Relaxed structures from a DFT study of these cases:
- O on N's site with added H near the interface of Al2O3 on GaN(0001)
- O on N's site near the interface of Al2O3 on GaN(0001)

They can include metastable forms and reference structures, such as a clean host or a free molecule. Learned potentials proposed many of the starting structures, and made any amorphous part.

A periodic cell (Al52Ga75H5N74O80, charge +2), relaxed in r2SCAN:
286
Lattice="11.4785 0 0 -0.4415 11.47 0 -0.3313 -0.3754 23.6772" pbc="T T T"
N 7.864 5.506 0.045
N 0.798 10.095 0.042
N 8.745 2.466 0.114
N 2.531 4.012 0.098
N 10.96 4.795 0.132
N 6.544 0.182 0.235
N 0.344 1.694 0.197
N 4.753 6.273 0.169
N 6.967 8.563 0.154
N 3.91 9.375 0.195
N 1.692 7.069 0.262
N 10.051 7.84 0.3
N 9.159 10.894 0.293
Ga 5.167 1.492 0.673
Ga 2.165 2.199 0.706
Ga 7.361 3.745 0.669
Ga 2.55 10.636 0.744
Ga 8.306 0.741 0.848
Ga 10.482 3.016 0.762
Ga 4.321 4.478 0.752
Ga 1.229 5.252 0.805
Ga 9.581 6.011 0.8
Ga 6.56 6.759 0.767
Ga 3.491 7.582 0.817
Ga 0.349 8.365 0.831
Ga 5.676 9.838 0.824
Ga 10.972 11.344 0.795
Ga 8.689 9.089 0.884
N 5.199 1.451 2.672
N 2.128 2.208 2.684
N 10.52 2.978 2.725
N 7.41 3.736 2.679
N 4.323 4.498 2.724
N 6.544 6.795 2.734
N 2.556 10.632 2.715
N 10.971 11.381 2.744
N 8.302 0.698 2.78
N 1.245 5.271 2.761
N 9.63 6.021 2.758
N 3.453 7.571 2.764
N 0.372 8.336 2.775
N 8.739 9.095 2.81
N 5.663 9.864 2.766
Ga 3.45 0.942 3.342
Ga 5.657 3.222 3.33
Ga 2.569 3.978 3.348
Ga 7.856 5.507 3.347
Ga 6.523 0.193 3.362
Ga 0.37 1.701 3.353
Ga 8.742 2.49 3.354
Ga 10.954 4.755 3.371
Ga 4.781 6.282 3.353
Ga 1.692 7.056 3.384
Ga 10.075 7.81 3.381
Ga 6.972 8.576 3.395
Ga 3.885 9.368 3.365
Ga 0.814 10.119 3.396
Ga 9.194 10.889 3.384
N 6.54 0.188 5.322
N 3.445 0.945 5.317
N 0.374 1.694 5.326
N 8.766 2.474 5.318
N 5.664 3.231 5.306
N 2.566 3.983 5.339
N 7.881 5.523 5.308
N 4.784 6.295 5.319
N 10.092 7.81 5.341
N 6.991 8.592 5.344
N 3.887 9.364 5.329
N 0.815 10.104 5.35
N 9.209 10.881 5.338
N 10.973 4.753 5.357
N 1.691 7.042 5.364
Ga 8.317 0.683 5.938
Ga 5.21 1.451 5.947
Ga 7.438 3.745 5.927
Ga 4.343 4.509 5.922
Ga 1.257 5.258 5.893
Ga 6.563 6.8 5.932
Ga 3.466 7.578 5.943
Ga 5.66 9.871 5.944
Ga -0.065 -0.093 5.971
Ga 2.126 2.2 5.975
Ga 10.528 2.96 5.956
Ga 9.636 6.034 5.953
Ga 0.366 8.327 5.981
Ga 8.77 9.093 5.957
Ga 2.57 10.637 5.976
N -0.044 -0.112 7.933
N 8.337 0.67 7.899
N 5.203 1.457 7.911
N 10.554 2.962 7.926
N 7.462 3.752 7.88
N 4.327 4.529 7.883
N 9.666 6.023 7.914
N 6.587 6.814 7.883
N 3.455 7.577 7.903
N 0.386 8.299 7.947
N 8.804 9.082 7.913
N 5.663 9.876 7.899
N 2.562 10.645 7.939
N 2.108 2.215 7.963
O 1.273 5.244 8.004
Ga 6.56 0.192 8.514
Ga 8.76 2.45 8.523
Ga 5.69 3.253 8.461
Ga 7.883 5.534 8.546
Ga 4.818 6.324 8.474
Ga 7.018 8.617 8.5
Ga 3.899 9.382 8.543
Ga 3.445 0.942 8.607
Ga 0.349 1.651 8.577
Ga 2.68 3.903 8.637
Ga 10.875 4.725 8.608
Ga 1.734 7.122 8.613
Ga 10.1 7.793 8.591
Ga 0.825 10.088 8.619
Ga 9.225 10.866 8.559
N 5.702 3.293 10.381
N 4.857 6.391 10.393
N 7.039 8.673 10.432
N 6.59 0.216 10.476
N 8.77 2.456 10.464
N 7.878 5.54 10.513
N 10.122 7.751 10.544
N 3.887 9.399 10.487
N 9.256 10.861 10.505
N 3.481 0.949 10.57
N 0.216 1.566 10.577
N 2.729 3.992 10.599
N 10.948 4.738 10.552
N 1.747 7.01 10.564
N 0.854 10.017 10.59
H 1.155 1.844 10.829
Ga 5.327 1.509 11.028
Ga 7.447 3.735 11.042
Ga 4.524 4.66 11.054
Ga 1.292 5.197 11.051
Ga 6.59 6.895 11.065
Ga 3.538 7.612 11.098
Ga 8.81 9.098 11.094
Ga 5.681 9.905 11.056
Ga 8.364 0.657 11.167
Ga 10.469 2.952 11.161
Ga 2.578 10.638 11.235
Ga 9.585 6.034 11.296
Ga 0.383 8.233 11.274
Ga -0.504 11.205 11.313
Ga 2.957 2.401 11.741
H 8.39 0.618 12.699
O 4.65 2.162 12.71
O 6.635 7.386 12.828
O 7.274 3.337 12.853
O 4.785 4.846 12.921
O 1.098 5.048 12.864
O 3.9 7.534 12.897
O 9.109 8.972 12.919
O 5.383 9.976 12.872
O 10.371 3.028 13.074
O 9.063 6.126 13.135
O -0.227 10.734 13.104
O 2.591 10.906 13.125
O 1.849 2.498 13.202
O 0.256 7.882 13.173
Al 5.553 3.378 13.746
Al 8.185 7.682 13.681
Al 0.436 3.657 13.843
Al 5.357 8.354 13.819
Al 8.688 2.91 13.882
Al 4.009 6.103 13.943
Al 4.201 10.803 13.932
Al 0.827 6.406 13.97
Al 10.584 9.233 14.093
Al 1.117 11.219 14.344
O 8.592 1.34 14.734
Al 2.697 2.495 14.81
O -0.314 5.238 14.816
O 2.417 6.227 14.781
O 5.426 0.577 14.897
Al 9.329 5.736 14.942
O 6.985 8.615 14.851
O 4.065 3.648 15.005
O 4.302 9.401 14.994
O 5.106 6.858 15.058
O 9.661 7.632 15.1
O 0.341 0.864 15.154
O 6.597 3.014 15.209
O 8.961 4.007 15.184
O 0.703 9.698 15.25
O 9.424 10.259 15.216
O 2.92 0.806 15.326
Al 10.079 0.518 15.37
O 1.215 3.247 15.48
Al 6.954 1.183 15.557
O 7.53 5.944 15.639
Al 7.95 9.645 15.955
Al 6.513 7.319 16.146
Al 7.447 4.232 16.299
Al 4.434 0.854 16.494
Al 2.391 6.503 16.541
O 7.18 11.096 16.512
Al -0.172 5.005 16.632
Al 0.509 1.955 16.701
Al 4.355 4.008 16.75
Al 4.059 9.148 16.684
O 2.546 8.238 16.837
O 10.241 1.391 16.878
O 9.722 5.814 16.948
O 0.728 6.429 16.922
Al 0.974 9.182 16.911
Al 9.635 7.605 17.038
O 7.974 8.267 17.081
O 6.087 1.434 17.162
O 3.765 2.411 17.258
O 5.925 4.555 17.381
O 3.236 5.242 17.427
O 5.319 8.045 17.356
O 10.773 8.913 17.437
O 3.949 10.762 17.434
O -0.147 3.512 17.56
O 8.468 3.828 17.78
Al 7.103 0.378 18.055
O 1.455 1.4 18.129
Al 9.525 2.472 18.058
O 1.552 9.891 18.495
Al 9.05 5.366 18.705
O 8.438 1.193 18.765
Al 3.283 2.35 18.973
O 9.699 7.225 18.988
Al 5.062 7.686 19.08
Al 10.254 9.313 19.125
Al 1.503 0.001 19.237
Al 5.885 4.659 19.225
O 5.873 10.804 19.232
O 2.098 3.693 19.333
O 8.654 10.127 19.335
O -0.656 11.027 19.329
Al 0.271 3.459 19.427
Al 2.91 5.33 19.391
O 4.634 6.023 19.445
O 3.731 8.825 19.405
Al 4.06 10.668 19.355
O 10.514 2.19 19.544
O 10.686 4.963 19.482
O 1.667 6.657 19.463
O 3.376 0.631 19.586
Al 9.817 0.494 19.681
O 4.789 3.286 19.657
O 7.53 5.225 19.716
Al 1.93 8.46 19.66
Al -0.199 6.673 19.822
O 6.492 8.11 19.941
Al 7.086 9.713 19.872
O 0.103 8.514 20.081
O 1.569 -0.259 21.151
O 6.723 2.099 21.346
O 0.528 3.619 21.331
O 3.031 5.139 21.311
O 3.96 10.635 21.316
O 9.295 0.626 21.418
O 5.799 4.777 21.527
O 2.032 8.666 21.476
O 3.398 2.299 21.556
Al 5.232 2.947 21.559
O 8.956 3.868 21.593
O 10.787 6.333 21.569
O 7.225 9.774 21.641
Al 3.158 0.472 21.685
Al 7.6 5.141 21.655
O 8.019 6.931 21.733
O 4.821 7.656 21.745
O 10.016 9.272 21.743
Al 0.466 9.604 21.768
Al 8.342 2.14 21.896
Al 2.227 3.649 21.888
Al 10.601 4.533 21.921
Al 6.628 8.08 21.888
Al 4.47 5.907 21.977
Al 3.658 9.018 22.016
Al 9.627 7.535 22.149
Al 8.752 10.483 22.152
H 6.25 -0.221 22.89
H -0.004 1.298 22.852
H 1.356 6.717 22.918
N 3.098 0.52 23.66
N 5.263 2.874 23.657

A periodic cell (Al52Ga75H5N74O80, charge +1, net moment 1 μB), relaxed in r2SCAN:
286
Lattice="11.4785 0 0 -0.4415 11.47 0 -0.3313 -0.3754 23.6772" pbc="T T T"
N 7.866 5.507 0.036
N 0.798 10.096 0.034
N 8.746 2.465 0.106
N 2.532 4.012 0.092
N 10.961 4.796 0.123
N 6.968 8.563 0.148
N 6.546 0.182 0.228
N 0.345 1.694 0.187
N 4.755 6.273 0.16
N 3.912 9.376 0.19
N 1.694 7.07 0.252
N 10.053 7.841 0.292
N 9.16 10.894 0.288
Ga 5.168 1.492 0.672
Ga 2.165 2.199 0.704
Ga 7.363 3.746 0.668
Ga 4.322 4.479 0.749
Ga 2.551 10.636 0.743
Ga 8.307 0.741 0.846
Ga 10.483 3.016 0.758
Ga 1.23 5.253 0.801
Ga 9.583 6.012 0.797
Ga 6.561 6.759 0.766
Ga 3.492 7.582 0.813
Ga 0.351 8.365 0.828
Ga 5.678 9.838 0.823
Ga 10.973 11.345 0.794
Ga 8.691 9.088 0.883
N 5.2 1.452 2.664
N 2.129 2.207 2.675
N 10.52 2.978 2.715
N 7.41 3.737 2.67
N 4.325 4.499 2.714
N 1.245 5.272 2.749
N 9.629 6.023 2.749
N 6.545 6.795 2.728
N 2.557 10.633 2.708
N 10.971 11.381 2.738
N 8.302 0.699 2.774
N 3.455 7.572 2.755
N 0.372 8.339 2.766
N 8.739 9.096 2.805
N 5.664 9.865 2.761
Ga 3.45 0.944 3.342
Ga 5.657 3.223 3.33
Ga 2.57 3.979 3.346
Ga 7.857 5.507 3.348
Ga 6.523 0.194 3.362
Ga 0.371 1.703 3.352
Ga 8.742 2.492 3.353
Ga 10.954 4.755 3.369
Ga 4.78 6.282 3.353
Ga 1.692 7.057 3.381
Ga 10.077 7.811 3.381
Ga 6.972 8.576 3.396
Ga 3.886 9.368 3.366
Ga 0.815 10.12 3.396
Ga 9.195 10.89 3.384
N 6.54 0.188 5.318
N 3.447 0.944 5.311
N 0.374 1.696 5.319
N 8.765 2.474 5.312
N 5.665 3.231 5.3
N 2.567 3.983 5.325
N 10.97 4.754 5.342
N 7.879 5.524 5.303
N 4.783 6.295 5.314
N 1.691 7.047 5.349
N 10.092 7.811 5.336
N 6.991 8.592 5.341
N 3.888 9.365 5.324
N 0.815 10.106 5.345
N 9.209 10.882 5.335
Ga 8.318 0.685 5.94
Ga 5.21 1.452 5.949
Ga 7.438 3.745 5.929
Ga 4.339 4.509 5.925
Ga 1.256 5.261 5.902
Ga 6.561 6.799 5.936
Ga 3.463 7.577 5.944
Ga 5.659 9.871 5.946
Ga -0.064 -0.089 5.972
Ga 2.128 2.204 5.975
Ga 10.528 2.964 5.955
Ga 9.637 6.033 5.955
Ga 0.368 8.327 5.983
Ga 8.771 9.093 5.959
Ga 2.57 10.638 5.978
N -0.045 -0.107 7.931
N 8.335 0.67 7.898
N 5.205 1.456 7.911
N 10.547 2.962 7.921
N 7.461 3.752 7.881
N 4.328 4.526 7.882
N 9.66 6.024 7.914
N 6.582 6.815 7.883
N 3.456 7.581 7.901
N 0.385 8.305 7.946
N 8.803 9.083 7.914
N 5.664 9.877 7.9
N 2.564 10.644 7.939
N 2.113 2.212 7.958
O 1.266 5.254 7.971
Ga 6.561 0.193 8.516
Ga 8.76 2.45 8.523
Ga 5.688 3.254 8.465
Ga 7.881 5.535 8.548
Ga 4.811 6.321 8.477
Ga 7.017 8.617 8.501
Ga 3.899 9.381 8.544
Ga 3.445 0.943 8.609
Ga 0.352 1.66 8.576
Ga 2.666 3.913 8.64
Ga 10.885 4.728 8.606
Ga 1.731 7.114 8.611
Ga 10.101 7.792 8.592
Ga 0.824 10.091 8.619
Ga 9.226 10.868 8.559
N 5.705 3.29 10.388
N 4.856 6.39 10.398
N 7.04 8.674 10.435
N 6.593 0.214 10.479
N 8.768 2.453 10.466
N 7.874 5.542 10.518
N 10.119 7.753 10.548
N 3.889 9.397 10.491
N 9.258 10.862 10.506
N 3.487 0.945 10.576
N 0.215 1.568 10.579
N 2.735 3.984 10.613
N 10.94 4.74 10.559
N 1.745 7.013 10.573
N 0.854 10.02 10.593
H 1.152 1.857 10.828
Ga 5.328 1.507 11.033
Ga 7.449 3.735 11.045
Ga 1.292 5.191 11.04
Ga 4.522 4.658 11.06
Ga 6.588 6.895 11.064
Ga 3.534 7.61 11.101
Ga 8.812 9.1 11.091
Ga 5.68 9.905 11.056
Ga 8.366 0.657 11.167
Ga 10.468 2.955 11.159
Ga 2.579 10.637 11.235
Ga 9.584 6.031 11.3
Ga 0.384 8.234 11.274
Ga -0.501 11.21 11.312
Ga 2.958 2.397 11.751
H 8.392 0.615 12.7
O 4.657 2.153 12.727
O 6.628 7.391 12.831
O 7.277 3.335 12.862
O 4.799 4.849 12.933
O 1.099 5.043 12.862
O 3.9 7.534 12.904
O 9.105 8.978 12.924
O 5.384 9.978 12.877
O 10.371 3.019 13.084
O 9.047 6.132 13.147
O -0.23 10.737 13.111
O 2.588 10.91 13.136
O 1.845 2.49 13.219
O 0.248 7.888 13.188
Al 5.557 3.377 13.747
Al 8.18 7.687 13.677
Al 0.438 3.652 13.838
Al 5.352 8.354 13.817
Al 8.695 2.91 13.882
Al 4.009 6.101 13.946
Al 4.201 10.804 13.93
Al 0.826 6.404 13.959
Al 10.584 9.235 14.088
Al 1.116 11.226 14.342
O 8.587 1.343 14.743
Al 2.693 2.502 14.819
O -0.319 5.244 14.815
O 2.412 6.226 14.783
O 5.422 0.571 14.909
Al 9.323 5.739 14.941
O 6.982 8.614 14.858
O 4.059 3.653 15.015
O 4.297 9.4 14.995
O 5.101 6.859 15.067
O 9.655 7.633 15.11
O 0.337 0.87 15.155
O 6.587 3.014 15.222
O 8.957 4.007 15.189
O 9.424 10.258 15.222
O 2.913 0.815 15.343
O 0.706 9.711 15.258
Al 10.077 0.518 15.368
O 1.207 3.258 15.492
Al 6.949 1.185 15.562
O 7.526 5.942 15.657
Al 7.951 9.643 15.959
Al 6.51 7.32 16.148
Al 7.445 4.229 16.305
Al 4.429 0.853 16.499
Al 2.388 6.496 16.542
O 7.178 11.093 16.516
Al -0.173 4.99 16.622
Al 0.505 1.949 16.701
Al 4.054 9.144 16.683
Al 4.359 4.007 16.755
O 2.54 8.233 16.842
O 10.239 1.377 16.886
O 0.733 6.4 16.947
Al 0.975 9.19 16.913
O 9.725 5.811 16.953
Al 9.634 7.603 17.035
O 7.974 8.269 17.089
O 6.085 1.431 17.171
O 3.768 2.413 17.271
O 5.926 4.552 17.393
O 3.244 5.245 17.433
O 5.317 8.046 17.359
O 10.778 8.906 17.441
O 3.946 10.758 17.436
O -0.164 3.502 17.563
O 8.468 3.823 17.785
Al 7.105 0.376 18.057
O 1.445 1.397 18.13
Al 9.53 2.47 18.059
O 1.555 9.894 18.498
Al 9.054 5.363 18.703
O 8.438 1.194 18.768
Al 3.296 2.355 18.987
O 9.701 7.225 18.992
Al 5.062 7.686 19.081
Al 10.252 9.304 19.127
Al 1.501 0.002 19.238
Al 5.89 4.66 19.235
O 5.873 10.801 19.232
O 2.099 3.692 19.328
O 8.653 10.125 19.328
O -0.656 11.019 19.332
Al 0.272 3.453 19.426
Al 2.912 5.33 19.388
O 3.731 8.823 19.405
Al 4.059 10.667 19.352
O 10.515 2.184 19.549
O 10.688 4.959 19.486
O 4.636 6.024 19.451
O 1.672 6.657 19.471
O 3.377 0.631 19.583
Al 9.817 0.489 19.678
O 4.794 3.287 19.665
O 7.536 5.227 19.716
Al 1.932 8.459 19.659
Al -0.195 6.67 19.819
O 6.494 8.108 19.939
Al 7.088 9.71 19.867
O 0.107 8.511 20.079
O 1.57 -0.258 21.148
O 6.726 2.098 21.339
O 0.531 3.616 21.327
O 3.034 5.135 21.307
O 3.961 10.636 21.312
O 9.294 0.623 21.414
O 3.396 2.298 21.547
O 5.803 4.779 21.52
O 2.035 8.67 21.474
Al 5.236 2.947 21.566
O 8.958 3.867 21.588
O 10.791 6.333 21.565
O 7.226 9.774 21.636
Al 3.158 0.471 21.685
Al 7.605 5.143 21.657
O 8.022 6.934 21.728
O 4.823 7.658 21.739
O 10.015 9.273 21.733
Al 0.467 9.605 21.767
Al 8.344 2.139 21.893
Al 2.228 3.649 21.887
Al 10.604 4.532 21.915
Al 6.63 8.08 21.888
Al 4.473 5.908 21.971
Al 3.66 9.02 22.015
Al 9.63 7.536 22.145
Al 8.752 10.482 22.151
H -0.003 1.297 22.842
H 6.251 -0.221 22.884
H 1.357 6.719 22.909
N 5.264 2.874 23.646
N 3.099 0.52 23.653

A periodic cell (Al52Ga75H5N74O80, charge +2), relaxed in HSE06:
286
Lattice="11.4785 0 0 -0.4415 11.47 0 -0.3313 -0.3754 23.6772" pbc="T T T"
N 0.798 10.096 0.045
N 8.747 2.465 0.121
N 2.531 4.012 0.095
N 10.962 4.795 0.134
N 7.864 5.507 0.051
N 6.544 0.182 0.241
N 0.344 1.695 0.204
N 4.752 6.275 0.172
N 6.966 8.564 0.157
N 3.909 9.375 0.193
N 1.691 7.07 0.268
N 10.052 7.84 0.3
N 9.16 10.895 0.291
Ga 5.167 1.492 0.675
Ga 2.165 2.2 0.706
Ga 7.361 3.746 0.671
Ga 2.55 10.636 0.743
Ga 10.483 3.016 0.767
Ga 4.319 4.48 0.752
Ga 1.231 5.252 0.805
Ga 9.583 6.012 0.799
Ga 6.56 6.76 0.767
Ga 3.49 7.584 0.819
Ga 0.348 8.365 0.833
Ga 5.674 9.838 0.825
Ga 10.971 11.344 0.797
Ga 8.306 0.739 0.85
Ga 8.69 9.09 0.882
N 5.198 1.452 2.675
N 2.128 2.209 2.686
N 10.52 2.98 2.729
N 7.409 3.737 2.681
N 4.322 4.5 2.725
N 6.543 6.795 2.735
N 2.556 10.633 2.715
N 10.97 11.381 2.747
N 8.302 0.698 2.782
N 1.245 5.271 2.762
N 9.63 6.022 2.758
N 3.453 7.573 2.766
N 0.371 8.338 2.776
N 8.739 9.096 2.809
N 5.662 9.864 2.768
Ga 3.449 0.943 3.343
Ga 5.656 3.223 3.329
Ga 2.57 3.978 3.348
Ga 7.856 5.508 3.347
Ga 6.522 0.194 3.362
Ga 0.37 1.702 3.354
Ga 8.741 2.491 3.355
Ga 10.953 4.756 3.372
Ga 4.78 6.283 3.353
Ga 1.691 7.057 3.384
Ga 10.074 7.811 3.381
Ga 6.971 8.577 3.394
Ga 3.885 9.369 3.367
Ga 0.814 10.12 3.396
Ga 9.194 10.889 3.385
N 6.539 0.189 5.322
N 3.445 0.946 5.318
N 0.374 1.695 5.327
N 8.765 2.475 5.319
N 5.663 3.233 5.306
N 2.566 3.984 5.34
N 7.88 5.525 5.307
N 4.783 6.297 5.32
N 10.091 7.812 5.341
N 6.99 8.593 5.343
N 3.886 9.365 5.33
N 0.814 10.105 5.35
N 9.208 10.882 5.339
N 10.973 4.755 5.357
N 1.69 7.043 5.364
Ga 8.316 0.684 5.937
Ga 5.209 1.452 5.946
Ga 7.437 3.747 5.925
Ga 4.342 4.511 5.922
Ga 1.257 5.26 5.889
Ga 6.562 6.802 5.932
Ga 3.465 7.579 5.943
Ga 5.659 9.872 5.942
Ga -0.066 -0.092 5.97
Ga 2.126 2.201 5.975
Ga 10.528 2.962 5.954
Ga 9.635 6.035 5.952
Ga 0.366 8.329 5.981
Ga 8.769 9.094 5.956
Ga 2.569 10.638 5.976
N -0.045 -0.111 7.932
N 8.336 0.673 7.898
N 5.202 1.459 7.911
N 10.553 2.966 7.924
N 7.46 3.756 7.878
N 4.325 4.531 7.883
N 9.666 6.024 7.914
N 6.585 6.816 7.882
N 3.454 7.578 7.904
N 0.386 8.3 7.947
N 8.802 9.083 7.913
N 5.663 9.877 7.898
N 2.561 10.646 7.939
N 2.107 2.217 7.964
O 1.272 5.246 8.006
Ga 6.56 0.194 8.512
Ga 8.759 2.454 8.517
Ga 5.689 3.257 8.458
Ga 7.882 5.537 8.544
Ga 4.817 6.325 8.474
Ga 7.016 8.619 8.498
Ga 3.899 9.384 8.541
Ga 3.443 0.944 8.605
Ga 0.347 1.653 8.575
Ga 2.679 3.905 8.638
Ga 10.874 4.727 8.608
Ga 1.734 7.123 8.613
Ga 10.099 7.795 8.589
Ga 0.823 10.089 8.618
Ga 9.224 10.867 8.557
N 5.7 3.297 10.378
N 4.858 6.391 10.394
N 7.038 8.678 10.43
N 6.586 0.219 10.473
N 8.768 2.464 10.456
N 7.876 5.543 10.511
N 10.121 7.752 10.542
N 3.886 9.402 10.485
N 9.254 10.861 10.504
N 3.478 0.954 10.569
N 0.21 1.567 10.573
N 2.729 3.996 10.6
N 10.947 4.74 10.551
N 1.747 7.011 10.563
N 0.854 10.018 10.589
H 1.147 1.842 10.823
Ga 5.324 1.514 11.019
Ga 7.445 3.737 11.039
Ga 4.524 4.662 11.058
Ga 1.291 5.199 11.056
Ga 6.592 6.9 11.062
Ga 3.54 7.614 11.094
Ga 8.81 9.099 11.092
Ga 5.678 9.908 11.055
Ga 8.363 0.665 11.153
Ga 10.466 2.954 11.161
Ga 2.578 10.642 11.234
Ga 9.583 6.037 11.293
Ga 0.383 8.233 11.274
Ga -0.505 11.205 11.31
Ga 2.962 2.408 11.742
H 8.398 0.646 12.691
O 4.651 2.169 12.699
O 7.271 3.339 12.849
O 6.642 7.394 12.824
O 4.775 4.842 12.929
O 1.091 5.047 12.866
O 3.91 7.536 12.89
O 9.117 8.971 12.916
O 5.377 9.977 12.871
O 10.367 3.03 13.073
O 9.065 6.133 13.135
O -0.22 10.732 13.102
O 2.592 10.902 13.127
O 1.85 2.5 13.198
O 0.259 7.876 13.174
Al 5.549 3.372 13.748
Al 8.192 7.684 13.68
Al 0.434 3.654 13.844
Al 5.363 8.358 13.816
Al 8.678 2.911 13.883
Al 4.016 6.115 13.94
Al 4.198 10.798 13.936
Al 0.826 6.402 13.975
Al 10.589 9.234 14.09
Al 1.115 11.211 14.348
O 8.594 1.338 14.73
Al 2.692 2.484 14.805
O -0.315 5.234 14.819
O 2.424 6.227 14.775
O 6.992 8.617 14.847
O 5.425 0.574 14.895
Al 9.325 5.739 14.943
O 4.068 3.621 15.015
O 4.308 9.399 14.996
O 5.113 6.868 15.051
O 9.654 7.632 15.101
O 0.346 0.855 15.16
O 6.605 3.01 15.202
O 8.953 4.013 15.178
O 9.43 10.262 15.21
O 2.922 0.801 15.327
O 0.699 9.69 15.252
Al 10.083 0.521 15.368
O 1.212 3.238 15.474
Al 6.956 1.178 15.55
O 7.528 5.946 15.653
Al 7.961 9.643 15.946
Al 6.517 7.328 16.141
Al 7.447 4.231 16.299
Al 4.437 0.85 16.494
Al 2.396 6.497 16.537
O 7.189 11.093 16.501
Al -0.174 5.009 16.633
Al 0.513 1.954 16.703
Al 4.061 9.143 16.685
Al 4.353 3.991 16.757
O 2.549 8.232 16.833
O 10.245 1.404 16.869
O 9.722 5.813 16.946
O 0.731 6.432 16.904
Al 0.97 9.165 16.909
Al 9.629 7.601 17.04
O 7.974 8.274 17.077
O 6.093 1.422 17.153
O 3.77 2.398 17.276
O 5.923 4.537 17.385
O 3.236 5.235 17.426
O 5.319 8.04 17.357
O 10.77 8.906 17.44
O 3.951 10.757 17.435
O -0.134 3.518 17.56
O 8.474 3.828 17.778
Al 7.109 0.366 18.043
O 1.446 1.4 18.137
Al 9.526 2.469 18.055
O 1.544 9.882 18.492
Al 9.053 5.359 18.707
O 8.444 1.182 18.752
Al 3.293 2.35 18.992
O 9.696 7.212 18.984
Al 5.06 7.687 19.082
Al 10.26 9.316 19.125
Al 1.503 -0.003 19.235
Al 5.886 4.657 19.226
O 5.877 10.799 19.226
O 2.104 3.689 19.346
O -0.657 11.027 19.333
Al 0.273 3.455 19.424
Al 2.912 5.329 19.392
O 4.636 6.022 19.441
O 3.727 8.823 19.404
O 8.659 10.122 19.351
Al 4.06 10.663 19.352
O 10.509 2.191 19.539
O 10.688 4.959 19.481
O 1.663 6.655 19.461
O 3.374 0.624 19.587
Al 9.816 0.495 19.683
O 4.793 3.289 19.669
O 7.532 5.215 19.719
Al 1.925 8.457 19.66
Al -0.205 6.669 19.821
O 6.484 8.116 19.948
Al 7.088 9.713 19.877
O 0.098 8.507 20.082
O 1.571 -0.265 21.149
O 0.529 3.62 21.33
O 3.035 5.139 21.312
O 3.957 10.631 21.313
O 9.29 0.628 21.419
O 6.726 2.113 21.358
O 5.799 4.782 21.533
O 2.028 8.664 21.474
O 3.399 2.295 21.553
Al 5.234 2.954 21.569
O 8.957 3.869 21.603
O 10.78 6.33 21.567
O 7.228 9.772 21.645
Al 3.157 0.467 21.683
Al 7.601 5.139 21.659
O 8.016 6.931 21.736
O 4.819 7.655 21.748
O 10.02 9.27 21.749
Al 0.466 9.604 21.771
Al 8.341 2.143 21.906
Al 2.229 3.649 21.881
Al 10.602 4.532 21.922
Al 6.626 8.079 21.891
Al 4.471 5.907 21.981
Al 3.654 9.017 22.013
Al 9.625 7.534 22.15
Al 8.755 10.481 22.149
H 6.252 -0.223 22.899
H -0.006 1.3 22.862
H 1.355 6.719 22.927
N 3.098 0.521 23.66
N 5.262 2.875 23.664
